{"formula": "(001) CuCo6Ti5 surface", "sg": "Immm", "case": "12.1 Å thick film", "xc": "EAM (force field)", "γ_surf [J/m2]": 1.77}